1. reduced-density amorphous InGaZnO4 (ρ = 4.75 g cm⁻³), H atom (of a hydroxyl; nearest O at 0.969 and 2.69 Å; its O has Ga at 1.96 Å (which has 4 O), In at 2.23 Å (5 O), Zn at 2.25 Å (4 O)) at interstitial H (charge -1; as a hydroxyl; nearest metals Ga at 2.4 Å, Zn at 2.6 Å, In at 2.6 Å, Ga at 3.0 Å and Ga at 3.1 Å): LAK on r2SCAN geometries (remark: such values missed their lab check, which had only other elements; a learned potential made the glass; metals trap two of the electrons, and in HSE06 such forms are almost never as stable as charge +1; includes a lasting rearrangement of the glass) quadrupole coupling C_Q of ²H 0.293 MHz, field-gradient asymmetry η 0.07
2. amorphous In-Ga-Zn-O (In:Ga:Zn = 5:1:3), H atom (of a hydroxyl; nearest O at 0.975 and 2.58 Å; its O has Zn at 1.96 Å (which has 4 O), In at 2.10 Å (5 O)) at interstitial H (charge -1; as a hydroxyl; nearest metals Zn at 2.4 Å, Zn at 2.5 Å, In at 2.5 Å, In at 2.9 Å and In at 3.3 Å): HSE06 on r2SCAN geometries (remark: such values missed their lab check, which had only other elements; a learned potential made the glass; it may ionize in a larger cell; metals trap two of the electrons, and in HSE06 such forms are almost never as stable as charge +1; includes a lasting rearrangement of the glass) quadrupole coupling C_Q of ²H 0.277 MHz, field-gradient asymmetry η 0.04